First-principles data

| Crystal | Space group | System | Method | Vacuum work function [eV] |
|---|---|---|---|---|
| Ti3CN2 | P4/nmm, no. 129 | (100) face, 9.0 Å film | DFT (PBEsol) | 3.4 |